the aqueous cleavage of the Si-O bond of SiF3-OSi(NH2)3 (a cluster model of silicon oxynitride) by acid hydrolysis with H3O⁺, 3 further explicit waters, etchant at 1 mol/L, associative path
functional: r2SCAN-D4/SMD//B3LYP-D4
remark: this method missed its lab check
Gibbs energy of the product complex relative to the separated reactants (25 °C): -31.4 kJ/mol

the aqueous cleavage of the Si-N bond of Si(NHSiH3)2(OH)-NHSiH3 (a cluster model of silicon nitride) by water (helped by F⁻), 3 further explicit waters, etchant at 1 mol/L, associative path
functional: PBE0-D3(BJ)/SMD//B3LYP-D4
remark: this method missed its lab check
Gibbs energy of the product complex relative to the separated reactants (25 °C): -17.2 kJ/mol

aqueous cleavage of the Si-N bond of Si(OH)3-NH2 (a cluster model of silicon nitride) by water (helped by NH4⁺), 3 additional explicit water molecules, 1 M etchant, associative mechanism
functional: PBE0-D3(BJ)/SMD//B3LYP-D4
remark: this method missed its lab check
Gibbs energy of the product complex relative to the separated reactants (25 °C): -34.9 kJ/mol

B(OH)2-OSi(OH)3 + HF2⁻ reaction in water (B–O cleavage, borosilicate glass cluster model), 3 additional explicit water molecules, 1 M etchant, associative mechanism
functional: ωB97M-V/SMD//B3LYP-D4
remark: this method missed its lab check
Gibbs energy of the product complex relative to the separated reactants (25 °C): 9.4 kJ/mol

breaking of the Si-N bond of the SiN_x model cluster Si(NH2)(OH)2-N(SiH3)2 by the HF/H3O⁺ pair in water, 1 M pre-complexed etchant, +3 explicit H2O, associative route
functional: ωB97M-V/SMD//B3LYP-D4
remark: this method missed its lab check
Gibbs energy of the product complex relative to the separated reactants (25 °C): -81.4 kJ/mol

attack of F⁻ in water that cleaves the Si–N bond at the Si(NH2)-NH corner of a Si4(NH)6 cage (a model of silicon nitride with the other corners H-capped), 3 additional explicit water molecules, 1 M etchant, associative mechanism
functional: r2SCAN-D4/SMD//B3LYP-D4
remark: this method missed its lab check
Gibbs energy of the product complex relative to the separated reactants (25 °C): -34.6 kJ/mol

the aqueous oxidation of the Si-Si bond of SiH2(OH)-SiH3 (a cluster model of silicon) by H2O2, 3 further explicit waters, etchant at 1 mol/L, multistep oxidation
functional: DLPNO-CCSD(T)/CBS//B3LYP-D4 plus ωB97M-V/SMD solvation
remark: this method missed its lab check
Gibbs energy of the product complex relative to the separated reactants (25 °C): -524.5 kJ/mol

HF2⁻-mediated Si–Ge bond scission in the SiGe model cluster SiH2(OH)-GeH3 in water, 3 additional explicit water molecules, 1 M etchant, associative mechanism
functional: DLPNO-CCSD(T)/CBS//B3LYP-D4 plus ωB97M-V/SMD solvation
remark: this method missed its lab check
Gibbs energy of the product complex relative to the separated reactants (25 °C): -92.8 kJ/mol

the aqueous cleavage of the Ti-O bond of Ti(OH)3-OSi(OH)3 (a cluster model of a silicate of Ti) by F⁻, 3 further explicit waters, etchant at 1 mol/L, a path on which the metal first binds the new group
functional: PBE0-D3(BJ)/SMD//B3LYP-D4
remark: this method missed its lab check; includes the metal's uptake of water; the metal may hold too few waters; forms with a further bridge, which can be much lower, were left out
Gibbs energy of the product complex relative to the separated reactants (25 °C): -6.9 kJ/mol

silicon nitride Si-N scission by HF2⁻ with NH4⁺ (aqueous, cluster model Si(OH)3-N(SiH3)2), 1 M pre-complexed etchant, +3 explicit H2O, associative route
functional: PBE0-D3(BJ)/SMD//B3LYP-D4
remark: this method missed its lab check
Gibbs energy of the product complex relative to the separated reactants (25 °C): -23.0 kJ/mol

the aqueous oxidation of the Ge-Si bond of GeH(SiH3)(OH)-SiH3 (a cluster model of SiGe) by H2O2, 3 further explicit waters, etchant at 1 mol/L, multistep oxidation
functional: r2SCAN-D4/SMD//B3LYP-D4
remark: this method missed its lab check
Gibbs energy of the product complex relative to the separated reactants (25 °C): -425.2 kJ/mol

aqueous cleavage of the Si-Si bond of Si(OSiH3)(SiH3)(OH)-SiH3 (a cluster model of silicon with oxygen) by OH⁻, 3 additional explicit water molecules, 1 M etchant, associative mechanism
functional: r2SCAN-D4/SMD//B3LYP-D4
remark: this method missed its lab check
Gibbs energy of the product complex relative to the separated reactants (25 °C): -124.4 kJ/mol